Computed values

Within scalar-relativistic LDA, the As + La system (two neutral atoms in free space) (most stable electronic state found, E = 0 for the dissociated atoms) (remark: not checked against measurements) is found to have an interaction energy at a separation of 0.3 Å of 10788.2 eV, an interaction energy at a separation of 0.35 Å of 7318.6 eV, an interaction energy at a separation of 0.4 Å of 5030.1 eV, an interaction energy at a separation of 0.45 Å of 3536.6 eV, an interaction energy at a separation of 0.5 Å of 2575.7 eV and an interaction energy at a separation of 0.6 Å of 1463.4 eV. the P + Ti system (two neutral atoms in free space) (most stable electronic state found, E = 0 for the dissociated atoms) was studied in scalar-relativistic LDA (remark: not checked against measurements), where its interaction energy at a separation of 0.15 Å equals 11350.7 eV, its interaction energy at a separation of 0.2 Å equals 6496.9 eV, its interaction energy at a separation of 0.25 Å equals 4133.1 eV, its interaction energy at a separation of 0.3 Å equals 2809.0 eV, its interaction energy at a separation of 0.35 Å equals 1915.8 eV and its interaction energy at a separation of 0.4 Å equals 1344.6 eV. Within scalar-relativistic PBE0, the Cu + Ba system (two neutral atoms in free space) (most stable electronic state found, E = 0 for the dissociated atoms) (remark: not checked against measurements) is found to have an interaction energy at a separation of 0.3 Å of 9638.1 eV, an interaction energy at a separation of 0.35 Å of 6485.2 eV, an interaction energy at a separation of 0.4 Å of 4545.7 eV, an interaction energy at a separation of 0.45 Å of 3193.3 eV, an interaction energy at a separation of 0.5 Å of 2283.3 eV and an interaction energy at a separation of 0.6 Å of 1258.9 eV. a single gas-phase pair of neutral Os atoms (most stable electronic state found, E = 0 for the dissociated atoms) was studied in scalar-relativistic PBE0 (remark: not checked against measurements), where its interaction energy at a separation of 1 Å equals 290.8 eV.